Compound	Space group	System	Functional	Remark	Total magnetic moment per atom [μ_B/atom]
Re1 S3 Se1 V1	P3m1	-	PBE+D3(BJ)	-	0.16
Mn1 Ni6 Pt5	P4/mmm	+2% (001) biaxial strain, out-of-plane dimension fixed	DFT-r2SCAN	-	0.92
Cs1 F6 K1 Mn1	F-43m	-	PBE+U	-	0.33
1T-VS2	-	in the unit cell of TiS2	rev-vdW-DF2	-	0.32
Mn1 Te2 Zn1	P-3m1	-	optB88-vdW	not the ground state	1.20
Al1 O9 Sr3 V2	Cm	-	DFT-r2SCAN	-	0.07
Co3 Li2 Mn1 O8	R3m	-	DFT-PBEsol	-	0.14
NaMoV5O15	Cm	-	DFT-r2SCAN	-	0.09
Ce3 Sn1	Pm-3m	-	DFT-PBE	-	0.52
K2AuFeH6	P4/mmm	-	DFT-PBE	-	0.22
La1 Nd1 O3	P3m1	+1% (0001) biaxial strain, out-of-plane dimension fixed	DFT-PBE	-	0.60
MoReTe4	P-6m2	-	vdW-DF-cx	-	0.08
B2 TiAu	-	-	DFT-r2SCAN	-	0.55
C1 Hf1 N2 V2	I4/mmm	in the unit cell of Zr2HfCN2	DFT-PBE	-	0.48
S7 Se1 Sn2 V2	Cm	FM spin arrangement	DFT-PBE	-	0.15
BaY2Cr2O7	C2/m	-	DFT-r2SCAN	-	0.00
Cl6 Mo1 V1	P-31m	-	rVV10	-	0.45
Mo1 O4 Sn1	Cmmm	biaxial ε_∥ = +1%, (001) plane	DFT-PBE	-	0.32
Hf1 Mn2 O6 Ti1	R3	-	mBJ	-	0.00
Au2 Ga1 Gd2 P1	P-6m2	external pressure of 8 GPa	DFT-PBEsol	-	2.37
V2WMoTe8	P3m1	-	rev-vdW-DF2	-	0.14
Mo1 S3 Se1 V1	P3m1	biaxial ε_∥ = -3.6%, (0001) plane	PBE+D3(BJ)	-	0.10
Ru2CoNi	P3m1	-	DFT-PBE	-	0.51
Ag3 Cd1 Ni1 Se4	P-43m	AFM, alternating (111) planes	RPBE	-	0.00